Simulation summary

Calculations on Ag2ScInS4 (space group I-4) with r²SCAN+rVV10 yield a mass density of 4.35 g/cm^3, an energy relative to the most stable decomposition products of 90 meV/atom and a cohesion energy of 4.08 eV atom⁻¹.